Simulation summary

According to r²SCAN ΔSCF, substitutional sulfur on the oxygen site next to an oxygen vacancy in monoclinic HfO2 (P21/c) (charge 0, on the O site with 3 Hf at 2.04 to 2.14 Å, atom: Hf with 5 O at 2.03 to 2.32 Å and 1 S at 2.36 Å, 2.2 Å from the defect) (remark: such values missed their lab check, which had only other elements; the frozen core may make Hf's shifts 10 to 20% too large) has a Hf 4f binding energy shift with respect to the pristine bulk of -1.05 eV, an initial-state Hf 4f binding-energy shift with respect to the pristine crystal of -0.48 eV and a ΔE_B(Hf 4f) due to final-state effects (vs. the pristine host) of -0.57 eV.